DFT results

AgTlSnCl₆ (P312); PBEsol; Debye temperature from elastic wave velocities: 122.1 K
Zn₃S₂Te (R3m); PET-OMAD-S (machine-learned potential); elastic stiffness constant C44: 22.21 GPa; Poisson's ratio (Voigt–Reuss–Hill average): 0.312; longitudinal sound velocity v_l (polycrystalline): 4.496 km/s; polycrystalline transverse sound velocity: 2.352 km/s; Debye temperature from elastic wave velocities: 279.5 K
TiMoAl₄ (Amm2); PBEsol; mean atomic volume: 15 Å3/atom
InAl2PSb2 (P3m1); HSE06 (remark: doubtful: it includes the strain energy of another functional's geometry); E_f: -0.3 eV/atom